DFT results

r²SCAN+SOC predicts that NiTi [Pnma] has a density of states N(E) averaged over approximately EF ± 0.4 eV of 0.864 states/eV per atom.